Computed values

uncovered (111) face of platinum, surface Pt atom (bonded to 9 Pt, and to O of the adsorbate; level with the adsorbate-free surface's top heavy atom) beside intact adsorbed hexafluoroacetylacetone (enol), coverage 0.94 per nm² by r2SCAN+rVV10 -> smallest bond length d(Pt–Pt) 2.71 Å, largest bonded Pt–Pt distance 3.03 Å, bond length between surface Pt and adsorbate O 2.09 Å